Computed values

According to PET-OMat-S (machine-learned potential), a (001)-oriented surface of CaLa2Ni4Ga2 [C2/m] (film thickness 8.0 Å) has a surface energy of 0.86 J/m². At the DFT (r2SCAN) level, a (10-10)-oriented surface of Ba2Pt2Al [R-3m] (film thickness 5.0 Å) (remark: doubtful: it includes the strain energy of another functional's geometry) shows a surface energy of 0.78 J/m².